First-principles data

According to PET-OMat-S (machine-learned potential), BaSrPb [P4/nmm, no. 129] (fixed BaCaPb cell) has an elastic constant C44 of 10.60 GPa, a Hill-averaged Poisson ratio of 0.293, a longitudinal sound speed in the polycrystalline material of 2.815 km s⁻¹, an aggregate shear-wave velocity V_S of 1.523 km s⁻¹ and an elastic Debye temperature θ_D of 147.2 K.

At the HSE06 level, Sc3InS6 [Cmc21] shows a calculated direct band gap of 2.767 eV.

According to r2SCAN, C10H10FeN4O10 [P-1, no. 2] has a largest local magnetic moment (spin contribution) of 3.566 μ_B.

At the N12 level, CaAl2Sb2 [R-3m] shows a volume of 27.3 Å^3/atom.